First-principles data

Q: What does PET-OMat-S (machine-learned potential) give for Hf$_2$ZrC$_2$N [P$\bar{3}$m1, No. 164]?
A: The volume is 12.5 Å³ per atom.

Task: estimate the TASK result for a nanosheet of BiSBr [P2$_1$/m, No. 11] (N = 5 layers).
Answer: VBM depth below vacuum 6.79 eV

Q: What does MACE-MPA-0 (machine-learned potential) give for La$_3$IrNi$_2$Sn$_3$ [P$\bar{6}$2m, No. 189]?
A: The bulk modulus B$_0$ is 80 GPa.

Q: What does HSE06 give for a (001) slab of IrPtGe$_2$ [P2$_1$/m, No. 11] (slab thickness = 6.2 Å) (remark: doubtful: it includes the strain energy of another functional's geometry)?
A: The specific surface energy is 1.54 J m-2.

Task: estimate the EV93 result for PaP$_2$ [P4/nmm, No. 129].
Answer: N(E) within ~0.4 eV of E$_F$ 0.742 states/eV per atom

Task: estimate the PBEsol result for Cd2Zn3S2Se3 [R3m] (remark: without LO-TO splitting).
Answer: highest Γ-point phonon frequency 322 1/cm

Q: What does HSE06 give for PdAg$_5$Sn$_2$ [P3m1, No. 156]?
A: The computed band gap is 0.00 eV.

Q: What does DD-r2SCANH give for Rb$_5$CoTeO$_2$ [P4/mmm, No. 123]?
A: The computed E$_{LUMO}$ − E$_{HOMO}$ is 2.526 eV and the maximum spin magnetic moment on a single atom is 1.900 μB.

Q: What does r2SCAN+D3(BJ) give for In$_2$Ga$_4$Te$_3$SSe$_2$ [Cm, No. 8]?
A: The average distance d$_{avg}$ from Te to the 3 nearest atoms is 2.706 angstrom and the average distance d$_{avg}$ from S to the 3 nearest atoms is 2.468 angstrom.

Task: estimate the r2SCAN+rVV10 result for a (100) slab of SrMgPdSi$_2$ [I$\bar{4}$m2, No. 119] (slab thickness = 8.5 Å).
Answer: specific surface energy 1.25 J m-2

Task: estimate the r2SCAN result for Ga$_2$Al$_2$PSb$_2$As [Pmm2, No. 25].
Answer: bulk modulus B$_0$ 66 GPa

Task: estimate the TASK result for a neutral Co vacancy in AuCoO$_2$ [R$\bar{3}$m, No. 166] (28-atom host supercell) (remark: doubtful: the moment doesn't fit the electron count, so bands are partly filled on this k-mesh).
Answer: total spin magnetic moment of the cell 21.43 μB and maximum spin magnetic moment on a single atom 2.915 μB

Task: estimate the PET-MAD-S 1.6+D3(BJ) (machine-learned potential) result for TeAsCl [P3m1, No. 156].
Answer: bulk modulus B$_0$ 28 GPa

Q: What does HSE06 give for a (001) film of HfGe (about 10 Å thick, with Pb for the outermost Ge)?
A: The WF is 3.99 eV.

Q: What does r2SCAN give for a neutral Ti-on-Li antisite defect in LiTi$_3$O$_6$ [R3, No. 146] (relative to the pure elements, supercell of 40 atoms)?
A: The energy of formation is -0.02 eV.

Task: estimate the HSE06 result for a (110) slab of Au$_2$Ag$_7$Ga$_2$ [C2/m, No. 12] (slab thickness = 9.3 Å).
Answer: WF 4.41 eV

Task: estimate the PBEsol result for Ag$_3$Al$_5$ [P3m1, No. 156].
Answer: bulk modulus B$_0$ 96 GPa

Q: What does PBEsol give for BaBrI [P-62m]?
A: The elastic constant C$_{33}$ is 40.93 GPa, the elastic constant C$_{44}$ is 17.48 GPa, the isotropic Poisson ratio (VRH) is 0.292, the aggregate compressional wave velocity V$_P$ is 3.009 km/s, the shear sound speed (polycrystalline) is 1.631 km/s and the θ$_D$ from elastic constants is 164.8 K.

Q: What does WC give for a (11$\bar{2}$0) slab of Cr$_2$C [R$\bar{3}$m, No. 166] (slab thickness = 6.9 Å)?
A: The computed band gap is 0.00 eV.

Q: What does PBEsol give for a neutral Nb vacancy (site 1 of 2) in TaNb5Ir2 [P-4m2] (32-atom cell, from the pure elements)?
A: The energy of formation is 3.24 eV.

Q: What does PBEsol give for SrNiTeO$_6$ [P312, No. 149]?
A: The bulk modulus B$_0$ is 107 GPa.

Q: What does LDA give for Ba2PdSe [R-3m]?
A: The computed band gap is 0.84 eV.

Task: estimate the r2SCAN+rVV10+SOC result for Al substituting for Cd in Pb2CdSnSe4 [P2/m] (1 in 4) (remark: doubtful: it includes the strain energy of another functional's geometry).
Answer: substitution energy E$_{sub}$ 0.39 eV

Q: What does r2SCAN+SOC give for a (10$\bar{1}$0) slab of Sn$_2$GeSi [P$\bar{3}$m1, No. 164] (hydrogen-terminated film, 14.6 Å thick)?
A: The WF is 4.19 eV.

Q: What does PBEsol give for the (110) surface of V3Fe2 [P4/mmm] (6.1 Å film)?
A: The total magnetic moment per atom is 0.05 μB per atom.

Q: What does PBEsol give for a neutral H interstitial in CoPd9Cu2 [P4/mmm] (48-atom cell) (remark: not the ground state)?
A: The N(E) within ~0.4 eV of E$_F$ is 1.147 states/eV per atom, the DOS spin polarization near E$_F$ is -27.05 % and the maximum spin magnetic moment on a single atom is 2.080 μB.

Task: estimate the BEEF-vdW result for N substituting for O (site 4 of 5) in LiHFeAsO5 [P-1] (1 in 20) (remark: not the ground state; doubtful: the moment doesn't fit the electron count, so bands are partly filled on this k-mesh).
Answer: computed largest E$_g$ near the Fermi energy 0.352 eV and computed E$_{LUMO}$ − E$_{HOMO}$ 0.000 eV

Task: estimate the r2SCAN result for Mo$_5$Cr$_4$ [I4/mmm, No. 139].
Answer: a-axis lattice constant 9.068 angstrom and c 3.038 angstrom

Task: estimate the HSE12 result for a (11$\bar{2}$0) slab of KTe [P6$_3$/mmc, No. 194] (slab thickness = 13.9 Å).
Answer: computed minimum direct energy gap 1.791 eV

Task: estimate the AM05 result for a (010) slab of HfNb$_2$MoC$_4$ [C2/m, No. 12] (slab thickness = 7.9 Å) (remark: doubtful: it includes the strain energy of another functional's geometry).
Answer: specific surface energy 3.29 J m-2

Task: estimate the r2SCAN+rVV10 result for a (100) slab of Co$_3$Ni$_2$O$_8$ [C2/m, No. 12] (slab thickness = 4.4 Å).
Answer: total magnetic moment per atom 0.54 μB per atom

Q: What does HSE06 give for a (11$\bar{2}$0) slab of ZnNbF$_6$ [P312, No. 149] (slab thickness = 10.0 Å)?
A: The WF is 5.33 eV.